Calculated properties

According to r2SCAN, an O atom (bonded to 1 Ga and 2 Zn; 3.95 Å from the defect) at interstitial H (charge +1; as a hydroxyl; nearest metals Zn at 2.2 Å, Ga at 2.5 Å, Zn at 2.5 Å, Zn at 2.9 Å and Ga at 3.0 Å) in Ga-Zn-O in the amorphous phase (Ga:Zn at. ratio 1:2) (remark: such values missed their lab check; a learned potential made the glass) has a ¹⁷O quadrupole coupling C_Q (eQV_zz/h) of 5.53 MHz and a η (EFG) of 0.45. According to HSE06, interstitial H near the interfaces of the Si(001)/SiO₂/ZrO₂ stack (1.0 Å inside the amorphous ZrO₂ layer from interface 3 (second SiO₂/ZrO₂ boundary), coordinated by 1 O when q = +1 and by 2 Zr when q = -1) (remark: one site in one model; not converged with the cell's size; its depth differs with its charge; this method missed its lab check) has an Et − Ev (+1/-1), Si of 0.49 eV, an EC − Et (+1/-1, Si) of 0.64 eV, an ε(+1/-1) − E_VBM, a-ZrO₂ of 3.77 eV, a (+1/-1) charge transition level below the CBM of amorphous ZrO₂ of 1.30 eV, an ε(+1/-1) − E_VBM, a-SiO₂ of 4.34 eV and a (+1/-1) charge transition level below the CBM of amorphous SiO₂ of 3.14 eV. According to r2SCAN, the Ni-F pair (Ni on Cu's site and F on Cu's site) in Cu (space group Fm-3m) (108-site supercell, 3.99 Å apart, on lattice sites 3.57 Å apart, sharing no host neighbours) has a nearest F–Cu separation of 2.22 Å and an off-center displacement of F of 0.43 Å. According to r²SCAN+rVV10, a freestanding (011)-oriented Hf₀.₅Zr₀.₅O₂ thin film 8 cation layers thick, cut from the ferroelectric orthorhombic Pca2_1 phase (unpassivated surfaces, -1.5% equibiaxial strain, polar direction c, Hf and Zr ordered in alternate layers) (remark: not checked against measurements) has an energy of the corresponding bulk at the same strain with respect to unstrained monoclinic (P21/c) bulk of 57.4 meV per cation. At the harmonic transition-state theory on r²SCAN+rVV10//rev-vdW-DF2 level, the surface reaction SiH₃CH₃* → SiH₂CH₃* + H* on CsCl-type RuSi (110), Ru/Si-terminated, carrying 13.4 O per nm² beforehand (supercell area of 0.97 nm²) (remark: the same calculation in rev-vdW-DF2 missed its lab check on clean surfaces' barriers; the layer has a lower arrangement that the search missed; the surface itself rearranges; counts from the reactant's rearranged layer; the top may be too high, as its layer is in a higher form than the reactant's; may include a further rebuilding of the surface; the barrier may be too low, as DFT didn't follow the whole path) shows a decadic logarithm of the reactive sticking coefficient at 300 °C in the absence of blocking by the layer of -13.2. At the r²SCAN+rVV10//rev-vdW-DF2 level, the reaction Co(iPr-dad)2* → Co(iPr-dad)* + iPr-dad* on Co/Si-terminated CoSi(100) precovered with 0.6 iPr-dad per nm² (1.56 nm² cell, iPr-dad: 1,4-diisopropyl-1,4-diazabutadiene) (remark: the same calculation in rev-vdW-DF2 missed its lab check on clean surfaces' barriers; the energy of spin polarization is rev-vdW-DF2's; close to its periodic image, so may depend on the cell's size; a lower path may have been missed; only an estimate, as no saddle converged; the slab's lower magnetic state isn't used; may be off by tenths of an eV, from the treatment of spin) shows an Ea from the adsorbed reactant of 1.65 eV. At the HSE06 on r²SCAN+rVV10 geometries level, polar orthorhombic (Pca21) HfO₂ with Sr on 3.12% of the cation sites and Ta on 6.25% of the cation sites (stress-free, single Hf₂₉Ta₂SrO₆₄ special quasirandom structure, lowest-barrier path found without constraints for polarization reversal in 32 formula units) shows a theoretical band gap (at the transition state) of 5.34 eV. According to r2SCAN, K on Hf's site in HfB2 (space group P6/mmm) (remark: not checked against measurements; may not be converged with the cell's size) has a defect formation energy of dissolved K, chemical potentials fixed by bulk K and bulk Hf of 7.26 eV. According to DD-PBE0 on HSE06 geometries, a phosphorus-on-silicon substitution paired with a magnesium-on-silicon substitution in beta-Si₃N₄ (charge 0, spin 1/2, about C1 symmetry, nucleus: N with 1 P at 1.69 Å and 2 Si at 1.78 Å, 2.9 Å from the atom with the most spin) has a ¹⁴N isotropic hyperfine coupling constant of 3.03 MHz, a dipolar hyperfine coupling T of ¹⁴N (A∥ = A_iso + 2T) of 2.52 MHz, a CQ(¹⁴N) of -2.68 MHz and a Voronoi atomic spin population ρ of 0.041 electrons. At the r2SCAN level, a V_O + H + F complex near the a-SiO₂/a-InGaZnO₄ interface (within non-crystalline InGaZnO₄, 1.2 Å from interface no. 2) (remark: one site in one model; includes a wider rearrangement of the stack; a lower structure may be missing; not checked against measurements) shows a passivation energy relative to H₂ and F₂ molecular reservoirs (negative = exothermic), EF at midgap of amorphous InGaZnO₄ of -5.37 eV and a passivation reaction energy (negative if exothermic) from HF, Fermi level at mid-gap of amorphous InGaZnO₄ of -2.55 eV. According to r²SCAN+rVV10, the reaction CH3* → CH2* + H* (decomposition of an adsorbed fragment; the group's H moves to a surface Si atom that is bonded to its site) at the two atoms of one dimer (Si-CH3 and bare Si) on otherwise H-covered cubic SiC(001)-2×1 (3C polytype) (1.52 nm² supercell) has an E_ZPE(TS) − E_ZPE(initial state) of -0.21 eV and a ZPE contribution to the reaction energy ΔE of -0.13 eV. According to binary-encounter-Bethe (BEB) theory on G0W0 levels//ωB97X-D3(BJ), gaseous GeMe3(acac) (name: (acetylacetonato)trimethylgermane) (remark: not checked against measurements) has an electron-impact ionization rate constant (Maxwellian EEDF, Te = 2 eV) of 7.2e-16 m³/s, an electron-impact ionization rate constant (Maxwellian EEDF, Te = 3 eV) of 5.7e-15 m³/s, an electron-impact ionization rate constant (Maxwellian EEDF, Te = 5 eV) of 3.8e-14 m³/s and an electron-impact ionization rate constant (Maxwellian EEDF, Te = 10 eV) of 2e-13 m³/s. At the r²SCAN+rVV10 level, the band of the antisymmetric N-C stretch of CH3 bonded to N (the higher in wavenumber of 2 such; one mode per cell) at the reacting site after the step O-H* + SiMe2(NMe2)2 → O-SiMe(NMe2)2* + CH4 on amorphous SiO2 with 4.1 OH per nm² (1.5 nm² cell) (remark: such values missed their lab check in r2SCAN+rVV10; one small patch, and a learned potential made the glass; the product may have lower forms) shows a band position (harmonic approximation) of 1200 1/cm. At the ωB97M-V/SMD//B3LYP-D4 level, the first transition state in the aqueous oxidation of the Si-Ge bond of SiH2(OH)-GeH3 (a cluster model of SiGe) by H2O2 with HCl (3 further explicit waters, etchant at 1 mol/L, its parts already together, multistep oxidation; at this point: Si-O forms and 2 H transfers) shows a Si(central)–Ge(leaving) Wiberg index of 0.97, an IAO charge on the central Si atom of 0.84 e, an IAO partial charge of the leaving germanium atom of 0.19 e and a WBI of the forming Si–O bond of 0.22. At the HSE06 (relaxed in HSE06) level, O interstitial in amorphous Ga-Zn-O (Ga:Zn = 5:1) (site-averaged) (remark: a learned potential made the glass; not checked against measurements, and a related check on crystals missed) shows an acceptor level (0/−) below Ec of 1.34 eV, a double acceptor level (−/2−) below Ec of 2.09 eV, a transition level (0/2−) above Ev of 1.74 eV, an acceptor ionization energy (0/−) of 2.10 eV and a double acceptor level (−/2−) above Ev of 1.35 eV. According to r²SCAN-D4//ωB97X-D3(BJ), the gas-phase reaction Hf(CH3)2Cp2 + Si(OH)3(Si(OH)3) → Hf(Si(OH)3)(CH3)Cp2 + Si(OH)3(CH3) (second reactant: a molecular model of an oxygen vacancy, which is an Si-Si bond; surface modeled: silica) (remark: not checked against measurements) has a heat of reaction ΔH at 298 K of -39.0 kJ/mol. At the r2SCAN level, a Ga atom (bonded to 4 O; to 5 O without the defect; 2.84 Å from the defect) at an O vacancy holding one H (charge +1; as H on metal; the missing O was bonded to 1 In and 2 Ga; nearest metals Ga at 1.8 Å, In at 1.9 Å, Ga at 2.8 Å, Ga at 3.3 Å and Ga at 3.4 Å) in amorphous mixed oxide of indium, gallium and zinc in the atomic proportions 2:3:1 (remark: such values missed their lab check; a learned potential made the glass) shows a ⁷¹Ga quadrupolar coupling constant C_Q of -26.7 MHz and a η (EFG) of 0.63. According to HSE06, an interstitial fluorine atom paired with a chlorine-on-oxygen substitution in m-ZrO₂ (charge -1, spin 1/2, on the O site with 3 Zr at a mean 2.09 Å, about C1 symmetry, nucleus: Cl with 4 Zr at 2.48 to 2.85 Å, 5 O at 2.54 to 2.82 Å and 1 F at 2.55 Å, part of the defect, 2.48 Å from the atom with the most spin) has a Voronoi atomic spin population ρ of 0.016 electrons, an integrated s spin density inside the atomic PAW sphere of -0.001 electrons, a net p-electron spin within the atom's projector augmented-wave sphere of -0.005 electrons and a d-projected spin magnetization within the atom's PAW sphere of 0.005 electrons. According to r2SCAN, ZrN (space group Fm3̄m, cubic) (uniaxial strain εzz, z ⊥ (110), εxx = εyy = εxy = 0) has a deformation energy ΔE at 1.2% strain in tension of 2.4 meV per atom, a deformation energy ΔE at 3% strain in tension of 14.5 meV per atom, a deformation energy ΔE at 6% strain in tension of 54.9 meV per atom, a deformation energy ΔE at 9% strain in tension of 115.9 meV per atom, a deformation energy ΔE at 12% strain in tension of 193.2 meV per atom and a deformation energy ΔE at 15% strain in tension of 282.9 meV per atom. At the r²SCAN with HSE06 band edges + a hydrogenic model with r²SCAN's band mass level, Bi on Zn's site in MgZnO2 (space group Pmc21) (an ordered alloy, in the growth that favours it most, with chemical potentials relative to the elements of 0 eV for Bi and -1.15 eV for Zn) (remark: the host itself is unstable; the chemical potentials are unsure; not checked against measurements) shows a defect formation energy of the 0 charge state for EF at the valence band edge of 2.53 eV. At the r²SCAN ΔSCF level, a vacancy of O next to a vacancy of O in alpha-quartz GeO2 (space group P3121) (charge +2, atom: Ge with 4 O at 1.72 to 1.92 Å, part of the defect) (remark: such values missed their lab check) shows a final-state contribution to the Ge 2p core-level shift relative to the perfect crystal of -0.06 eV. According to LAK with a full core hole on r²SCAN geometries, an O atom (neighbours In at 2.13 Å (which has 6 O), In at 2.14 Å (5 O), In at 2.16 Å (6 O)) in In-Ga-O in the amorphous phase (In:Ga at. ratio 1:1) (no defects, quench #5, broadening = 1 eV, energy calibrated to expt. ZnO peak) (remark: such values missed their lab check; a learned potential made the glass) has a photon energy at which the O K-edge absorption cross section first reaches 0.25 Mb of 531.37 eV, an O K-edge XAS centroid (528–548 eV) of 538.16 eV, an O K-edge XAS peak position (1st of 3 peaks) of 533.1 eV, a hν at the 2nd of 3 O K-edge absorption maxima of 538.3 eV and an energy of the 3rd of 3 peaks in the O K-edge XAS spectrum of 540.4 eV. At the r²SCAN on r²SCAN+rVV10 geometries level, a surface F atom (bonded to Al; 0.1 Å below the adsorbate-free surface's top heavy atom; F-Al 1.67 Å; one of 2 alike) beside intact adsorbed aniline on AlN(0001) slab with three F adatoms per four first-layer Al atoms (adsorbed at an areal density of 1.00/nm²) (remark: the slab has an unscreened polarization field; a bond of the surface opens) shows a Bader charge on F in the ground state of -0.85 e and a Bader charge of F with the core hole (hole charge included) of -0.02 e. According to ωB97M-V/SMD//B3LYP-D4 with no outer waters, the [Nb(C₆H₄O₂)(C₆H₅O₂)(OH)₂(H₂O)] species in an aqueous medium (distorted octahedral, singlet, ligand bound by 3 phenolic O, protonated at phenolic O; ligand, in any protonation state: catecholate) has a lowest Wiberg bond order from Nb to the ligand's phenolic O of 0.67, a highest Wiberg bond order from Nb to the ligand's phenolic O of 0.85, a lowest Nb–OH Wiberg bond index of 0.92, a largest Nb–O(hydroxo) Wiberg bond index of 0.95 and a Nb–OH₂ bond order (Wiberg) of 0.25. According to r²SCAN+rVV10, Au adatom on freestanding 1H-MoS₂ (monolayer, ε = 6% biaxial tension) with one S vacancy on each side, nearest to each other (remark: this method missed its lab check) has a depth of the deepest binding site below the free-atom energy (positive if bound) of 4.35 eV, an energy of the transition state for crossing the sheet, with the free atom as zero of -4.25 eV, a formation energy at the most stable site, referenced to bulk Au of -0.53 eV, an energy of the penetration transition state referenced to bulk Au of -0.44 eV, an energy of the most strongly bound site measured from the adatom state on the pristine sheet of -3.24 eV and an energy of the penetration transition state referenced to the adatom on the pristine sheet of -3.15 eV. According to HSE06 ΔSCF, a Si atom (bonded to 2 O at 1.60 to 1.62 Å, 1 H at 1.69 Å and 1 Si at 2.26 Å; bonded to the added H; 0.4 Å into the amorphous SiO2 from the interface) at interstitial H (charge +1; 0.3 Å into the Si from the interface) in a stack of SiO₂ on (001) silicon (model 2) (remark: atoms' shifts narrowly missed their lab check; one small model of the interface; the frozen core made Si's shifts 12% too large in test molecules; includes this model's interface dipole) has a Si 2p XPS chemical shift from the mean binding energy inside the defect-free silicon of 2.97 eV. According to TASK on r²SCAN+rVV10 geometries, 2H-MoTe2 (P63/mmc) with Sn on 4.17% of the Mo sites (5.4×10²⁰ cm⁻³) (bulk layered crystal, periodic array of neutral dopants, at the undoped r2SCAN+rVV10 lattice, no spin-orbit coupling) (remark: not checked against measurements; the valence band edge is ill-defined) has a theoretical majority-spin in-gap impurity band centroid above the valence band edge of 0.75 eV, a theoretical lower edge of the majority-spin in-gap impurity band relative to the VBM of 0.58 eV, a theoretical highest energy of the dopant-induced gap band in the majority spin channel with respect to the VBM of 0.82 eV, an electron filling of the in-gap majority-spin dopant band of 0.0 %, a dopant (Sn) contribution to the spin-majority defect band in the gap of 0.0 % and a weight of the majority-spin in-gap impurity band on the neighbors of Sn of 2 %. According to r²SCAN ΔSCF on r²SCAN+rVV10 geometries, a surface O atom (bonded to H and Ti, and to Ti of the adsorbate; 0.4 Å above the adsorbate-free surface's top heavy atom) beside the adsorbed product of the step O-H* + Ti(OMe)4 → O-Ti(OMe)3* + MeOH on hydroxylated anatase TiO2(001), with 4.7 terminal OH per nm² (coverage 0.78 per nm²) (remark: its lab check passed, but had no case like this; the real surface's full reconstruction is left out; the product may have lower forms) has an O 1s binding energy (referenced to the vacuum level of the adsorbate-free surface, calibrated to one measured line) of 537.70 eV, a XPS chemical shift of O 1s from the substrate component of 2.05 eV, an O 1s XPS shift due to initial-state effects, measured from the substrate's own peak of 0.59 eV and an O 1s final-state shift vs. the substrate line of 1.46 eV. At the r²SCAN with semicore states level, an O atom (bonded to 1 In, 1 Ga and 1 Zn at 1.82 to 2.18 Å) in amorphous mixed oxide of indium, gallium and zinc in the atomic proportions 1:4:1 (pristine, quenched model 5) (remark: such values missed their lab check; a learned potential made the glass) shows a ¹⁷O quadrupole coupling C_Q (eQV_zz/h) of 4.15 MHz. At the r2SCAN level, an In atom (with a share of the trapped electrons; neighbours O at 2.06, 2.15, 2.30 and 2.40 Å; H at 1.75 Å; nearest metal Ga at 3.24 Å; 1.75 Å from the defect) at an O vacancy with one H 2.7 Å away (charge -1; as H on metal; the missing O was bonded to 3 In; the metals nearest to the vacant site are Ga at 1.6 Å, In at 2.1 Å, In at 2.1 Å, In at 2.2 Å and In at 3.9 Å) in amorphous mixed oxide of indium, gallium and zinc in the atomic proportions 10:1:1 (remark: such values missed their lab check, which had only other elements; a learned potential made the glass; it may ionize in a larger cell; metals trap two of the electrons, and in HSE06 such forms are almost never as stable as charge +1) shows a ¹¹⁵In quadrupole coupling C_Q (eQV_zz/h) of -481 MHz and a η (EFG) of 0.30. At the r²SCAN molecular dynamics level, a struck W lattice atom in WSe₂ (2H stacking, CN = 6 (Se), 150-atom cell, 0 K, cell parameters from r2SCAN+rVV10, launched about 3° from a bond line, towards the bonded atom, 3° off the nearest bond, 131° to c, miss distance 0.1 Å from the Se atom 2.5 Å in front) (remark: not checked against measurements; from the kinematics of one head-on collision with a free atom) shows an E_min of Xe ions to transfer Ed (any surviving defect) of 16.9 eV and a threshold electron energy for any lasting knock-on damage of 779 keV. According to r2SCAN, a Ga atom (with a share of the trapped electrons; neighbours O at 1.89, 1.92 and 2.00 Å; nearest metal In at 2.75 Å; 1.61 Å from the defect) at an O vacancy with one H 2.3 Å away (charge -1; as H on metal; the missing O was bonded to 1 In, 2 Ga and 1 Zn; the metals nearest to the vacant site are Ga at 1.6 Å, In at 1.7 Å, Ga at 2.5 Å, Zn at 2.6 Å and In at 3.7 Å) in amorphous mixed oxide of indium, gallium and zinc in the atomic proportions 1:2:1 (remark: such values missed their lab check; a learned potential made the glass; metals trap two of the electrons, and in HSE06 such forms are almost never as stable as charge +1) has a ⁷¹Ga quadrupolar coupling constant C_Q of -22.7 MHz and a η (EFG) of 0.85.